According to HSE06, Pt on Si's site in amorphous Hf2Si2O5N2 (mean over sites) (remark: this method missed its lab check in oxides; a learned potential made the glass; often inside a band) has a vertical level above valence band (charge -2 to -3) of 4.79 eV and a vertical level below conduction band (charge -2 to -3) of -0.33 eV.